r2SCAN gives cubic SiC (3C, F-43m) with 3.12% of the silicon atoms replaced by antimony (1.5×10²¹ cm⁻³) (neutral dopants on a regular lattice, r2SCAN cell of the dopant-free crystal) (remark: the same calculation in HSE06 missed its lab check) a SOC-induced change in the optical effective mass (undoped host, rigid-band approximation, same electron concentration) of 0.0 %. r2SCAN gives SiGe (space group F-43m) doped with Ga to 1.5×10²¹ cm⁻³ (6.25% substitution of Ge) (ordered alloy host at its undoped r2SCAN lattice constants, with a periodic neutral impurity array) (remark: the same calculation in HSE06 missed its lab check) a change in m$_{opt}$ with SOC relative to without SOC (undoped host, RBA, matched hole density) of 5 %. r2SCAN gives GaN (P63mc) with Be on 2.08% of the Ga sites (9.2×10²⁰ cm⁻³) (periodic array of neutral dopants, at the undoped r2SCAN lattice) (remark: the same calculation in HSE06 missed its lab check) a change in m$_{opt}$ with SOC relative to without SOC (undoped host, RBA, matched hole density) of 0.0 %. r2SCAN gives F-43m InAs containing 6.6×10²⁰ cm⁻³ of Be_In defects (3.7% of In sites) (periodically arranged neutral dopants, cell fixed to the undoped r2SCAN+rVV10 one) (remark: the same calculation in HSE06 missed its lab check) a change in m$_{opt}$ with SOC relative to without SOC (undoped host, RBA, matched hole density) of 23 %. r2SCAN predicts that InP (space group F-43m) doped with Si to 1.2×10²¹ cm⁻³ (6.25% substitution of P) (periodically arranged neutral dopants, cell fixed to the undoped r2SCAN+rVV10 one) (remark: the same calculation in HSE06 missed its lab check) has a change in m$_{opt}$ with SOC relative to without SOC (undoped host, RBA, matched hole density) of 4 %. r2SCAN predicts that cubic SiC (3C, F-43m) with 6.25% of the silicon atoms replaced by bismuth (3.0×10²¹ cm⁻³) (neutral dopants on a regular lattice, r2SCAN cell of the dopant-free crystal) (remark: the same calculation in HSE06 missed its lab check) has a SOC-induced change in the optical effective mass (undoped host, rigid-band approximation, same electron concentration) of 0.0 %. r2SCAN gives In2O3 (Ia-3) with Ti on 6.25% of the In sites (1.9×10²¹ cm⁻³) (periodic array of neutral dopants, site beside 6 O, at the undoped r2SCAN lattice, site symmetry 2) (remark: the same calculation in HSE06 missed its lab check; another form is close in energy, and other methods may prefer it) a SOC-induced change in the optical effective mass (undoped host, rigid-band approximation, same electron concentration) of 0.0 %. r2SCAN predicts that β-Ga2O3 (C2/m) with Ta on 8.33% of the Ga sites (3.2×10²¹ cm⁻³) (periodic array of neutral dopants, site beside 6 O, at the undoped r2SCAN lattice) (remark: the same calculation in HSE06 missed its lab check; dopant states pin the Fermi level, so the carrier count is an estimate) has a SOC-induced change in the optical effective mass (undoped host, rigid-band approximation, same electron concentration) of 0.0 %. r2SCAN predicts that F-43m SiGe containing 7.3×10²⁰ cm⁻³ of Bi_Ge defects (3.12% of Ge sites) (ordered alloy host at its undoped r2SCAN lattice constants, with a periodic neutral impurity array) (remark: the same calculation in HSE06 missed its lab check) has a SOC-induced change in the optical effective mass (undoped host, rigid-band approximation, same electron concentration) of 0.0 %. r2SCAN predicts that the P63mc phase of ZnO incorporating 1.2×10²¹ B atoms per cm³ in place of 2.78% of its Zn atoms (neutral dopants on a regular lattice, r2SCAN cell of the dopant-free crystal) (remark: the same calculation in HSE06 missed its lab check) has a SOC-induced change in the optical effective mass (undoped host, rigid-band approximation, same electron concentration) of 0.0 %. r²SCAN on r²SCAN+rVV10 geometries gives 2H-MoS$_{2}$ (P63/mmc) doped on the S site to As/(As + S) = 6.25% (2.3×10²¹ cm⁻³) (charge-neutral periodic doped supercell of the layered bulk, at the pristine r2SCAN+rVV10 lattice parameters) (remark: the same calculation in HSE06 missed its lab check) a change in m$_{opt}$ with SOC relative to without SOC (undoped host, RBA, matched hole density) of 0.0 %. r2SCAN gives Ga-doped Si$_{3}$Ge (P-4m2, 1.04% of Si sites substituted, 3.8×10²⁰ cm⁻³) (ordered alloy, periodic array of neutral dopants, site beside 2 Si and 2 Ge, at the undoped r2SCAN lattice, site symmetry mm2) (remark: the same calculation in HSE06 missed its lab check; another form is close in energy, and other methods may prefer it) a change in m$_{opt}$ with SOC relative to without SOC (undoped host, RBA, matched hole density) of 8 %. r2SCAN gives hexagonal GaN (P63mc) in which O substitutes for 1.39% of the N (dopant concentration 6.1×10²⁰ cm⁻³) (neutral dopants on a regular lattice, r2SCAN cell of the dopant-free crystal) (remark: the same calculation in HSE06 missed its lab check) a SOC-induced change in the optical effective mass (undoped host, rigid-band approximation, same electron concentration) of 0.0 %. r2SCAN predicts that the P63mc phase of ZnO incorporating 2.6×10²¹ La atoms per cm³ in place of 6.25% of its Zn atoms (neutral dopants on a regular lattice, r2SCAN cell of the dopant-free crystal) (remark: the same calculation in HSE06 missed its lab check) has a SOC-induced change in the optical effective mass (undoped host, rigid-band approximation, same electron concentration) of 0.0 %. r²SCAN on r²SCAN+rVV10 geometries predicts that 2H-WS$_{2}$ (P63/mmc) doped on the W site to Nb/(Nb + W) = 12.5% (2.3×10²¹ cm⁻³) (charge-neutral periodic doped supercell of the layered bulk, at the pristine r2SCAN+rVV10 lattice parameters) (remark: the same calculation in HSE06 missed its lab check) has a change in m$_{opt}$ with SOC relative to without SOC (undoped host, RBA, matched hole density) of 0.0 %. r2SCAN gives 4H-SiC:Al (P63mc, [Al] = 1.0×10²¹ cm⁻³, 2.08% of Si sites) (periodic array of neutral dopants, site beside 4 C (hexagonal), at the undoped r2SCAN lattice, site symmetry 3m) (remark: the same calculation in HSE06 missed its lab check; another form is close in energy, and other methods may prefer it) a change in m$_{opt}$ with SOC relative to without SOC (undoped host, RBA, matched hole density) of 0.0 %. r2SCAN predicts that F-43m SiGe containing 3.7×10²⁰ cm⁻³ of P_Ge defects (1.56% of Ge sites) (ordered alloy host at its undoped r2SCAN lattice constants, with a periodic neutral impurity array) (remark: the same calculation in HSE06 missed its lab check) has a SOC-induced change in the optical effective mass (undoped host, rigid-band approximation, same electron concentration) of 0.0 %. r2SCAN gives tantalum-doped SnO$_{2}$ (space group P42/mnm) with 6.25% of the tin substituted (1.7×10²¹ dopant atoms/cm³) (neutral dopants on a regular lattice, r2SCAN cell of the dopant-free crystal) (remark: the same calculation in HSE06 missed its lab check) a SOC-induced change in the optical effective mass (undoped host, rigid-band approximation, same electron concentration) of 0.0 %. r2SCAN predicts that 4H-SiC:N (P63mc, [N] = 1.0×10²¹ cm⁻³, 2.08% of C sites) (periodic array of neutral dopants, site beside 4 Si (quasi-cubic), at the undoped r2SCAN lattice, site symmetry 3m) (remark: the same calculation in HSE06 missed its lab check; another form is close in energy, and other methods may prefer it) has a SOC-induced change in the optical effective mass (undoped host, rigid-band approximation, same electron concentration) of 0.0 %. r2SCAN gives substitutional Si_(1−x)B_x (Fd-3m, x = 3.12%, [B] = 1.5×10²¹ cm⁻³) (neutral dopants on a regular lattice, r2SCAN cell of the dopant-free crystal) (remark: the same calculation in HSE06 missed its lab check) a change in m$_{opt}$ with SOC relative to without SOC (undoped host, RBA, matched hole density) of 1 %. r2SCAN gives cubic SiC (3C, F-43m) with 3.12% of the silicon atoms replaced by aluminum (1.5×10²¹ cm⁻³) (neutral dopants on a regular lattice, r2SCAN cell of the dopant-free crystal) (remark: the same calculation in HSE06 missed its lab check) a change in m$_{opt}$ with SOC relative to without SOC (undoped host, RBA, matched hole density) of 0.0 %. r2SCAN gives GaAs (F-43m) with S on 1.56% of the As sites (3.4×10²⁰ cm⁻³) (periodic array of neutral dopants, at the undoped r2SCAN lattice) (remark: the same calculation in HSE06 missed its lab check) a SOC-induced change in the optical effective mass (undoped host, rigid-band approximation, same electron concentration) of 1 %. r²SCAN on r²SCAN+rVV10 geometries predicts that Ta-doped 2H-WSe$_{2}$ (P63/mmc) with 3.12% of W sites substituted (5.0×10²⁰ cm⁻³) (charge-neutral periodic doped supercell of the layered bulk, at the pristine r2SCAN+rVV10 lattice parameters) (remark: the same calculation in HSE06 missed its lab check) has a change in m$_{opt}$ with SOC relative to without SOC (undoped host, RBA, matched hole density) of -17 %. r2SCAN gives InP (F-43m) with Si on 3.7% of the P sites (7.3×10²⁰ cm⁻³) (periodic array of neutral dopants, at the undoped r2SCAN+rVV10 lattice) (remark: the same calculation in HSE06 missed its lab check) a change in m$_{opt}$ with SOC relative to without SOC (undoped host, RBA, matched hole density) of 7 %. r²SCAN on r²SCAN+rVV10 geometries gives 2H-MoSe2 (P63/mmc) with Br on 6.25% of the Se sites (2.0×10²¹ cm⁻³) (bulk layered crystal, periodic array of neutral dopants, at the undoped r2SCAN+rVV10 lattice) (remark: the same calculation in HSE06 missed its lab check) a SOC-induced change in the optical effective mass (undoped host, rigid-band approximation, same electron concentration) of 2 %. r2SCAN gives F-43m InAs containing 2.8×10²⁰ cm⁻³ of Sn_In defects (1.56% of In sites) (periodically arranged neutral dopants, cell fixed to the undoped r2SCAN+rVV10 one) (remark: the same calculation in HSE06 missed its lab check) a SOC-induced change in the optical effective mass (undoped host, rigid-band approximation, same electron concentration) of 0.0 %. r2SCAN predicts that Te-doped Si$_{3}$Ge (P-4m2, 2.08% of Si sites substituted, 7.5×10²⁰ cm⁻³) (ordered alloy, periodic array of neutral dopants, site beside 2 Si and 2 Ge, at the undoped r2SCAN lattice, site symmetry mm2) (remark: the same calculation in HSE06 missed its lab check; another form is close in energy, and other methods may prefer it) has a SOC-induced change in the optical effective mass (undoped host, rigid-band approximation, same electron concentration) of 0.0 %. r2SCAN predicts that 3C-SiC (F-43m) with In on 6.25% of the Si sites (3.0×10²¹ cm⁻³) (periodic array of neutral dopants, at the undoped r2SCAN lattice) (remark: the same calculation in HSE06 missed its lab check) has a change in m$_{opt}$ with SOC relative to without SOC (undoped host, RBA, matched hole density) of 0.0 %. r2SCAN predicts that InAs (space group F-43m) doped with Se to 1.1×10²¹ cm⁻³ (6.25% substitution of As) (periodically arranged neutral dopants, cell fixed to the undoped r2SCAN+rVV10 one) (remark: the same calculation in HSE06 missed its lab check) has a SOC-induced change in the optical effective mass (undoped host, rigid-band approximation, same electron concentration) of 0.0 %. r2SCAN predicts that β-Ga2O3 (C2/m) with Ti on 2.5% of the Ga sites (9.5×10²⁰ cm⁻³) (periodic array of neutral dopants, site beside 6 O, at the undoped r2SCAN lattice) (remark: the same calculation in HSE06 missed its lab check; dopant states pin the Fermi level, so the carrier count is an estimate) has a SOC-induced change in the optical effective mass (undoped host, rigid-band approximation, same electron concentration) of 0.0 %. r2SCAN gives As-doped Si$_{3}$Ge (P-4m2, 2.08% of Si sites substituted, 7.5×10²⁰ cm⁻³) (ordered alloy, periodic array of neutral dopants, site beside 2 Si and 2 Ge, at the undoped r2SCAN lattice, site symmetry mm2) (remark: the same calculation in HSE06 missed its lab check; another form is close in energy, and other methods may prefer it) a SOC-induced change in the optical effective mass (undoped host, rigid-band approximation, same electron concentration) of 0.0 %. r2SCAN predicts that SnO2 (P42/mnm) with H on 2.08% of the O sites (1.1×10²¹ cm⁻³) (periodic array of neutral dopants, at the undoped r2SCAN lattice) (remark: the same calculation in HSE06 missed its lab check) has a SOC-induced change in the optical effective mass (undoped host, rigid-band approximation, same electron concentration) of 0.0 %.